compound & symmetry & case & functional & remark & result \\
\hline
gas-phase reaction W(CH3)6 + HCl → W(CH3)5Cl + CH4 & - & - & ωB97X-D3(BJ) & - & ΔS‡ (298 K, 1 bar, singlet path, vs. separated reactants) -164.9 J/(mol K); zero-point energy of the singlet transition state relative to the separated reactants 9.0 kJ/mol \\
initially clean Mo(100) surface with N at a coverage of 10.1 × 10¹⁴ cm⁻² & - & recoil ejection of Mo from the surface, kick along the outward normal to Mo, 9 Mo-Mo and 4 Mo-N bonds to the surface, 0.25 Å below the highest atom, 0.79 nm² cell at 0 K, one trajectory at 7.634 eV recoil & r2SCAN molecular dynamics & - & strongest attractive force pulling the molybdenum atom back towards the surface 3.78 eV/Å; upward displacement of the Mo atom at maximum force 1.34 Å; emission angle with respect to the normal at the moment the molybdenum escapes the surface 10 degrees; E_kin,∥(Mo) on clearing the surface 0.01 eV; slab kinetic energy as the Mo atom clears the surface 0.38 eV; largest slab-atom displacement at the moment the ejected Mo comes clear 0.22 Å \\
bare Ru(0001) & - & O atom (bonded to H and C, and to Ru of the surface) of intact adsorbed tBuOH, coverage 0.99 per nm² & r2SCAN on r2SCAN+rVV10 geometries & - & ground-state QTAIM charge of O -1.18 e; q_Bader(O) with the core hole (hole charge included) -0.84 e; ΔN_Bader of the adsorbate (core-hole state minus ground state, overestimates charge transfer) 0.45 \\
one H captured at an O vacancy in the amorphous phase of In2O3 (cells of 150 atoms) & - & average over sites & HSE06 + transition-state theory with r2SCAN prefactors & a learned potential made the glass; not checked against measurements; only 5 of 12 sites gave a value; in r2SCAN it would probably ionise first at some sites & lg(k/s⁻¹) at 100 °C of the lowest-barrier reaction turning metal-bound H into hydroxyl, q = +1 0.0; lg(k/s⁻¹) at 250 °C of the lowest-barrier reaction turning metal-bound H into hydroxyl, q = +1 3.8; lg(k/s⁻¹) at 400 °C of the lowest-barrier reaction turning metal-bound H into hydroxyl, q = +1 6.0 \\
perovskite BaZrO3 with 2 Bi for Ba and 1 Ba vacancy in 8 formula units & - & lowest arrangement found, stress-free, space group P4mm, pseudocubic axes a ≤ b ≤ c, single domain at 0 K and fixed strain & r2SCAN+rVV10 with PBEsol's Born charges and ε∞ & not checked against measurements & dielectric constant along b between fields of ±1 MV/cm 28.3; electric-field-induced polarisation in the b direction under 1 MV/cm 2.42 μC/cm2; ESD at 1 MV/cm along b 1.21 J/cm³ \\
NbC & Fm-3m & Bi diffusion by exchange with a vacancy, C-site substitutional–vacancy pair, vacancy also on the C site & PBEsol on r2SCAN geometries & not checked against measurements; the ideal crystal is unstable in this method; activation energies built on it missed their lab check & 3D migration barrier 3.53 eV; highest transition-state energy among the impurity hops, referenced to the ground-state impurity–vacancy complex 2.98 eV \\
amorphous In-Zn oxide (In:Zn = 5:1) & - & In atom (bonded to 5 O; to 6 O without the defect; 2.26 Å from the defect) at an O vacancy (charge +2; the missing O was bonded to 3 In; nearest metals In at 2.3 Å, In at 2.5 Å, In at 3.2 Å, In at 3.6 Å and In at 3.7 Å) & r²SCAN & not checked against measurements; a learned potential made the glass; includes a lasting rearrangement of the glass; without the cell's charged background, about 0.2 eV higher per unit of positive charge; with the core hole its sign may differ & initial-state contribution to the In 1s binding energy shift from the average over In atoms in the defect-free film 0.10 eV; initial-state contribution to the In 1s binding energy shift, referenced to the same atom with no defect present 0.47 eV \\
alpha-quartz GeO2 & P3121 & Rh_Ge center, Δμ_i = 0 for all elements, relative to the elemental phases & r2SCAN with HSE06 band edges & not checked against measurements & formation energy for E_F in the middle of the band gap 5.75 eV; preferred defect charge q with the electron chemical potential at mid-gap 0.00 e \\